Simulation summary

According to r2SCAN+rVV10, orthorhombic Sr4FeO5 [Immm] has a formation energy of -2.7 eV/atom.